Computed values

With ωB97M-V/SMD//B3LYP-D4 with no outer waters, we obtain for the aqueous conversion of [Zn(C3H4N2)2(OH)(H2O)2]⁺ (trigonal bipyramidal, singlet, ligand bound by 2 ring N, protonated at ring N ×2) to [Zn(C3H3N2)(C3H4N2)(H2O)3]⁺ (trigonal bipyramidal, singlet, ligand bound by 2 ring N, protonated at ring N) (balanced by liquid water; ligand, in any protonation state: pyrazole) (remark: not checked against measurements) a ΔG°(25 °C) of 2.3 kJ mol⁻¹. With LC-ωPBE-D3(BJ)/SMD//B3LYP-D4 with no outer waters, we obtain for the aqueous conversion of [Mn(C3H3O4)(H2O)4]⁺ (octahedral, sextet, ligand bound by 2 carboxyl O, protonated at carboxyl O) to [Mn(C3H3O4)(H2O)5]⁺ (octahedral, sextet, ligand bound by 1 carboxyl O, protonated at carboxyl O) (balanced by liquid water; ligand, in any protonation state: malonate) (remark: not checked against measurements) a ΔG°(25 °C) of 6.2 kJ mol⁻¹. With r2SCAN-D4/SMD//B3LYP-D4 with no outer waters, we obtain for the aqueous conversion of [Pt(C2H4NO2)(OH)(H2O)] (square planar, singlet, ligand bound by 1 amine N and 1 carboxyl O) to [Pt(C2H4NO2)(OH)(H2O)2] (square planar, singlet, ligand bound by 1 amine N) (balanced by liquid water; ligand, in any protonation state: glycinate) (remark: not checked against measurements) a ΔG°(25 °C) of 33.9 kJ mol⁻¹. With LC-ωPBE-D3(BJ)/SMD//B3LYP-D4 with no outer waters, we obtain for the aqueous conversion of [Hf(C6H5O3)(OH)(H2O)4]²⁺ (pentagonal bipyramidal, singlet, ligand bound by 1 carbonyl O and 1 phenolic O) to [Hf(C6H5O3)(OH)(H2O)5]²⁺ (dodecahedral, singlet, ligand bound by 1 carbonyl O and 1 phenolic O) (balanced by liquid water; ligand, in any protonation state: maltolate) (remark: not checked against measurements) a ΔG°(25 °C) of 22.8 kJ mol⁻¹. With PBE0-D3(BJ)/SMD//B3LYP-D4 with no outer waters, we obtain for the aqueous conversion of [Y(C2H3O2)2(H2O)5]⁺ (tricapped trigonal prismatic, singlet, ligand bound by 4 carboxyl O) to [Y(C2H3O2)2(H2O)7]⁺ (tricapped trigonal prismatic, singlet, ligand bound by 2 carboxyl O) (balanced by liquid water; ligand, in any protonation state: acetate) (remark: not checked against measurements) a ΔG°(25 °C) of 25.8 kJ mol⁻¹. Calculations on the aqueous conversion of [Cu(NH3)5(H2O)]³⁺ (octahedral, triplet) to [Cu(NH3)5]³⁺ (square pyramidal, singlet) (balanced by liquid water) with PBE0-D3(BJ)/SMD//B3LYP-D4 with no outer waters (remark: not checked against measurements) yield a ΔG°(25 °C) of 14.3 kJ mol⁻¹. Calculations on the aqueous conversion of [In(C3H4N2)2(OH)(H2O)3]²⁺ (octahedral, singlet, ligand bound by 2 ring N, protonated at ring N ×2) to [In(C3H4N2)2(OH)(H2O)2]²⁺ (trigonal bipyramidal, singlet, ligand bound by 2 ring N, protonated at ring N ×2) (balanced by liquid water; ligand, in any protonation state: imidazole) with r2SCAN-D4/SMD//B3LYP-D4 with no outer waters (remark: not checked against measurements) yield a ΔG°(25 °C) of 19.5 kJ mol⁻¹. With PBE0-D3(BJ)/SMD//B3LYP-D4 with no outer waters, we obtain for the aqueous conversion of [TiO(C2H4NO2)2(OH)2]²⁻ (distorted octahedral, singlet, ligand bound by 2 amine N and 1 carboxyl O) to [TiO(C2H4NO2)2(OH)2]²⁻ (octahedral, singlet, ligand bound by 1 amine N and 2 carboxyl O) (ligand, in any protonation state: glycinate) (remark: not checked against measurements) a ΔG°(25 °C) of -2.4 kJ mol⁻¹. With ωB97M-V/SMD//B3LYP-D4 with no outer waters, we obtain for the aqueous conversion of [Mn(C6H5O7)(H2O)3] (octahedral, quintet, ligand bound by 1 alcohol O and 2 carboxyl O, protonated at carboxyl O) to [Mn(C6H5O7)(H2O)2] (square pyramidal, quintet, ligand bound by 1 alcohol O and 2 carboxyl O, protonated at carboxyl O) (balanced by liquid water; ligand, in any protonation state: citrate) (remark: not checked against measurements) a ΔG°(25 °C) of 20.6 kJ mol⁻¹. Calculations on the aqueous conversion of [AsO2(H3SiO4)2]⁻ (tetrahedral, singlet, ligand bound by 2 O, protonated at O ×6) to [AsO(H3SiO4)2(OH)2]⁻ (trigonal bipyramidal, singlet, ligand bound by 2 O, protonated at O ×6) (balanced by liquid water; ligand, in any protonation state: silicate) with ωB97M-V/SMD//B3LYP-D4 with no outer waters (remark: not checked against measurements) yield a ΔG°(25 °C) of 25.8 kJ mol⁻¹. With LC-ωPBE-D3(BJ)/SMD//B3LYP-D4 with no outer waters, we obtain for the aqueous conversion of [Cd(C4H4O6)(OH)(H2O)2]⁻ (distorted octahedral, singlet, ligand bound by 2 alcohol OH and 1 carboxyl O, protonated at coordinated alcohol O ×2) to [Cd(C4H4O6)(OH)(H2O)]⁻ (tetrahedral, singlet, ligand bound by 1 alcohol OH and 1 carboxyl O, protonated at alcohol O and coordinated alcohol O) (balanced by liquid water; ligand, in any protonation state: L-tartrate) (remark: not checked against measurements) a ΔG°(25 °C) of 2.7 kJ mol⁻¹. Calculations on the aqueous conversion of [Bi(C2O4)(OH)(H2O)3] (pentagonal pyramidal, singlet, ligand bound by 2 carboxyl O) to [Bi(C2O4)(OH)(H2O)2] (square pyramidal, singlet, ligand bound by 2 carboxyl O) (balanced by liquid water; ligand, in any protonation state: oxalate) with PBE0-D3(BJ)/SMD//B3LYP-D4 with no outer waters (remark: not checked against measurements) yield a ΔG°(25 °C) of -6.0 kJ mol⁻¹. With LC-ωPBE-D3(BJ)/SMD//B3LYP-D4 with no outer waters, we obtain for the aqueous conversion of [Sn(C2H7O7P2)(H2O)4]⁺ (roughly square pyramidal, singlet, ligand bound by 1 phosphoryl O, protonated at alcohol O and phosphoryl O ×3) to [Sn(C2H7O7P2)(H2O)3]⁺ (seesaw, singlet, ligand bound by 1 phosphoryl O, protonated at alcohol O and phosphoryl O ×3) (balanced by liquid water; ligand, in any protonation state: 1-hydroxyethane-1,1-diphosphonate) (remark: not checked against measurements) a ΔG°(25 °C) of -6.5 kJ mol⁻¹. With ωB97M-V/SMD//B3LYP-D4 with 12 explicit outer waters and a learned potential's vibrations, we obtain for the aqueous conversion of [Hg(C2O4)(OH)(H2O)]⁻ (seesaw, singlet, ligand bound by 2 carboxyl O) to [Hg(C2O4)(OH)]⁻ (T-shaped, singlet, ligand bound by 2 carboxyl O) (balanced by liquid water; ligand, in any protonation state: oxalate) (remark: not checked against measurements; unsure by about 10 kJ/mol) a ΔG°(25 °C) of 14.0 kJ mol⁻¹. Calculations on the aqueous conversion of [Sr(HSO4)(H2O)7]⁺ (square antiprismatic, singlet, ligand bound by 1 sulfuryl O, protonated at sulfuryl O) to [Sr(HSO4)(H2O)6]⁺ (dodecahedral, singlet, ligand bound by 2 sulfuryl O, protonated at sulfuryl O) (balanced by liquid water; ligand, in any protonation state: sulfate) with LC-ωPBE-D3(BJ)/SMD//B3LYP-D4 with no outer waters (remark: not checked against measurements) yield a ΔG°(25 °C) of 0.4 kJ mol⁻¹. With PBE0-D3(BJ)/SMD//B3LYP-D4 with no outer waters, we obtain for the aqueous conversion of [Zr(C3H2O4)(OH)(H2O)4]⁺ (distorted pentagonal bipyramidal, singlet, ligand bound by 2 carboxyl O) to [Zr(C3H2O4)(OH)(H2O)5]⁺ (dodecahedral, singlet, ligand bound by 2 carboxyl O) (balanced by liquid water; ligand, in any protonation state: malonate) (remark: not checked against measurements) a ΔG°(25 °C) of 22.3 kJ mol⁻¹. With LC-ωPBE-D3(BJ)/SMD//B3LYP-D4 with no outer waters, we obtain for the aqueous conversion of [Hf(C2H5O2)(OH)(H2O)6]²⁺ (dodecahedral, singlet, ligand bound by 1 alcohol O, protonated at alcohol O) to [Hf(C2H5O2)(OH)(H2O)5]²⁺ (pentagonal bipyramidal, singlet, ligand bound by 1 alcohol O, protonated at alcohol O) (balanced by liquid water; ligand, in any protonation state: ethylene glycol) (remark: not checked against measurements) a ΔG°(25 °C) of -14.0 kJ mol⁻¹. With r2SCAN-D4/SMD//B3LYP-D4 with no outer waters, we obtain for the aqueous conversion of [Sn(C6H4O7)(H2O)]²⁻ (distorted seesaw, singlet, ligand bound by 1 alcohol O and 2 carboxyl O) to [Sn(C6H4O7)(H2O)]²⁻ (trigonal pyramidal, singlet, ligand bound by 1 alcohol O and 1 carboxyl O) (ligand, in any protonation state: citrate) (remark: not checked against measurements) a ΔG°(25 °C) of 30.0 kJ mol⁻¹. Calculations on the aqueous conversion of [Mn(C2H7NO)(OH)(H2O)3]⁺ (octahedral, sextet, ligand bound by 1 alcohol OH and 1 amine N, protonated at coordinated alcohol O) to [Mn(C2H7NO)(OH)(H2O)2]⁺ (trigonal bipyramidal, sextet, ligand bound by 1 alcohol OH and 1 amine N, protonated at coordinated alcohol O) (balanced by liquid water; ligand, in any protonation state: ethanolamine) with ωB97M-V/SMD//B3LYP-D4 with no outer waters (remark: not checked against measurements) yield a ΔG°(25 °C) of -0.6 kJ mol⁻¹. Calculations on the aqueous conversion of [Co(C10H13N2O8)(H2O)]⁻ (distorted octahedral, quartet, ligand bound by 2 amine N and 3 carboxyl O, protonated at carboxyl O) to [Co(C10H13N2O8)]⁻ (octahedral, quartet, ligand bound by 2 amine N and 4 carboxyl O, protonated at carboxyl O) (balanced by liquid water; ligand, in any protonation state: ethylenediaminetetraacetate) with r2SCAN-D4/SMD//B3LYP-D4 with no outer waters (remark: not checked against measurements) yield a ΔG°(25 °C) of -8.2 kJ mol⁻¹. With ωB97M-V/SMD//B3LYP-D4 with no outer waters, we obtain for the aqueous conversion of [Sn(CH2N5)(OH)(H2O)2] (distorted seesaw, singlet, ligand bound by 1 ring N) to [Sn(CH3N5)(OH)2] (trigonal pyramidal, singlet, ligand bound by 1 ring N, protonated at ring N) (balanced by liquid water; ligand, in any protonation state: 5-aminotetrazolate) (remark: not checked against measurements) a ΔG°(25 °C) of -7.9 kJ mol⁻¹. Calculations on the aqueous conversion of [Mg(C3H2O4)(OH)(H2O)3]⁻ (octahedral, singlet, ligand bound by 2 carboxyl O) to [Mg(C3H2O4)(OH)(H2O)4]⁻ (octahedral, singlet, ligand bound by 1 carboxyl O) (balanced by liquid water; ligand, in any protonation state: malonate) with LC-ωPBE-D3(BJ)/SMD//B3LYP-D4 with no outer waters (remark: not checked against measurements) yield a ΔG°(25 °C) of 20.1 kJ mol⁻¹. With r2SCAN-D4/SMD//B3LYP-D4 with no outer waters, we obtain for the aqueous conversion of [Ce(C6H15NO3)(H2O)5]³⁺ (capped square antiprismatic, doublet, ligand bound by 3 alcohol OH and 1 amine N, protonated at coordinated alcohol O ×3) to [Ce(C6H15NO3)(H2O)4]³⁺ (dodecahedral, doublet, ligand bound by 3 alcohol OH and 1 amine N, protonated at coordinated alcohol O ×3) (balanced by liquid water; ligand, in any protonation state: triethanolamine) (remark: not checked against measurements; Ce's f orbital was held fixed, which can move it by several kJ/mol) a ΔG°(25 °C) of 1.7 kJ mol⁻¹. With ωB97M-V/SMD//B3LYP-D4 with 12 explicit outer waters and a learned potential's vibrations, we obtain for the aqueous conversion of [Mg(C6H5O2)(H2O)4]⁺ (octahedral, singlet, ligand bound by 1 phenolic O and 1 phenolic OH, protonated at coordinated phenolic O) to [Mg(C6H5O2)(H2O)5]⁺ (octahedral, singlet, ligand bound by 1 phenolic O, protonated at phenolic O) (balanced by liquid water; ligand, in any protonation state: catecholate) (remark: not checked against measurements; unsure by about 10 kJ/mol) a ΔG°(25 °C) of 8.0 kJ mol⁻¹. With ωB97M-V/SMD//B3LYP-D4 with no outer waters, we obtain for the aqueous conversion of [Cd(C2H7NO)2(H2O)2]²⁺ (distorted octahedral, singlet, ligand bound by 2 alcohol OH and 2 amine N, protonated at coordinated alcohol O ×2) to [Cd(C2H7NO)2(H2O)3]²⁺ (octahedral, singlet, ligand bound by 1 alcohol OH and 2 amine N, protonated at alcohol O and coordinated alcohol O) (balanced by liquid water; ligand, in any protonation state: ethanolamine) (remark: not checked against measurements) a ΔG°(25 °C) of 14.6 kJ mol⁻¹. Calculations on the aqueous conversion of [Al(C10H13N2O8)(H2O)] (octahedral, singlet, ligand bound by 2 amine N and 3 carboxyl O, protonated at carboxyl O) to [Al(C10H13N2O8)] (octahedral, singlet, ligand bound by 2 amine N and 4 carboxyl O, protonated at carboxyl O) (balanced by liquid water; ligand, in any protonation state: ethylenediaminetetraacetate) with r2SCAN-D4/SMD//B3LYP-D4 with no outer waters (remark: not checked against measurements) yield a ΔG°(25 °C) of 6.8 kJ mol⁻¹. With PBE0-D3(BJ)/SMD//B3LYP-D4 with no outer waters, we obtain for the aqueous conversion of [NiCl(H2O)5]²⁺ (octahedral, doublet) to [NiCl(H2O)5]²⁺ (octahedral, quartet) (remark: not checked against measurements; spin-contaminated) a ΔG°(25 °C) of 12.7 kJ mol⁻¹. With PBE0-D3(BJ)/SMD//B3LYP-D4 with no outer waters, we obtain for the aqueous conversion of [Sr(C6H4O2)(OH)(H2O)6]⁻ (distorted capped square antiprismatic, singlet, ligand bound by 2 phenolic O) to [Sr(C6H4O2)(OH)(H2O)4]⁻ (capped trigonal prismatic, singlet, ligand bound by 2 phenolic O) (balanced by liquid water; ligand, in any protonation state: catecholate) (remark: not checked against measurements) a ΔG°(25 °C) of 6.7 kJ mol⁻¹. Calculations on the aqueous conversion of [TaO(C6H5O7)(OH)2]²⁻ (distorted octahedral, singlet, ligand bound by 1 alcohol O and 2 carboxyl O, protonated at carboxyl O) to [Ta(C6H4O7)(OH)3(H2O)]²⁻ (pentagonal bipyramidal, singlet, ligand bound by 1 alcohol O and 2 carboxyl O) (balanced by liquid water; ligand, in any protonation state: citrate) with LC-ωPBE-D3(BJ)/SMD//B3LYP-D4 with no outer waters (remark: not checked against measurements) yield a ΔG°(25 °C) of 34.9 kJ mol⁻¹. Calculations on the aqueous conversion of [V(C4H4O6)(H2O)4]⁺ (octahedral, triplet, ligand bound by 1 alcohol O and 1 carboxyl O, protonated at alcohol O and carboxyl O) to [V(C4H4O6)(H2O)3]⁺ (octahedral, triplet, ligand bound by 1 alcohol OH and 2 carboxyl O, protonated at alcohol O and coordinated alcohol O) (balanced by liquid water; ligand, in any protonation state: L-tartrate) with ωB97M-V/SMD//B3LYP-D4 with no outer waters (remark: not checked against measurements) yield a ΔG°(25 °C) of 9.9 kJ mol⁻¹. With ωB97M-V/SMD//B3LYP-D4 with no outer waters, we obtain for the aqueous conversion of [Sn(C2H3O2)2(H2O)2] (distorted seesaw, singlet, ligand bound by 2 carboxyl O) to [Sn(C2H3O2)2] (pyramidal, with the ion at the apex, singlet, ligand bound by 4 carboxyl O) (balanced by liquid water; ligand, in any protonation state: acetate) (remark: not checked against measurements) a ΔG°(25 °C) of -15.4 kJ mol⁻¹. Calculations on the aqueous conversion of [Sn(C2H3N3)2(H2O)3]²⁺ (roughly square pyramidal, singlet, ligand bound by 2 ring N, protonated at ring N ×2) to [Sn(C2H3N3)2(H2O)]²⁺ (trigonal pyramidal, singlet, ligand bound by 2 ring N, protonated at ring N ×2) (balanced by liquid water; ligand, in any protonation state: 1,2,4-triazole) with r2SCAN-D4/SMD//B3LYP-D4 with no outer waters (remark: not checked against measurements) yield a ΔG°(25 °C) of 2.7 kJ mol⁻¹.